First-principles data

compound	case	method	remark	reaction energy at infinite separation of the adsorbed species [eV]
*Mo(CH$_3$)F$_4$ + *H → *MoF$_4$ + *CH$_4$ on Mo(110)	-	r2SCAN+rVV10//rev-vdW-DF2	this method puts whole depositions too far uphill	0.00
surface reaction BHOC(CH$_3$)(CHC(CH$_3$)(O))_ads → acac_ads + BH_ads on Ru(10$\bar{1}$1)	acac: acetylacetonate	r2SCAN+rVV10//rev-vdW-DF2	not checked against measurements	-0.49